DFT results

TlGaAl3O8 (Cm) | r²SCAN | mean distance from the Tl site to its 4 nearest neighbours: 2.095 Å
RbTlP (C2/m, monoclinic) | r²SCAN | mean distance from the Tl site to its 4 nearest neighbours: 2.832 Å